Calculated properties

compound & case & theory & remark & change in the ferromagnetic slab's spin moment on coating [μB per molecule] \\
\hline
bare Ni(111) surface & ordered monolayer of the carboxylic acid C12H24O2 (R-COOH → RCOO* + ½ H2, R = undecyl), 3.85 molecules/nm², 1 per cell & optB88-vdW on rev-vdW-DF2 geometries & not checked against measurements; uncertain by about 0.2 μB & 0.1 \\
bare Co(0001) surface & ordered monolayer of the alcohol C12H26O (R-OH → RO* + ½ H2, R = dodecyl), 3.81 molecules/nm², 1 per cell & rev-vdW-DF2 & not checked against measurements; uncertain by about 0.2 μB & 0.0 \\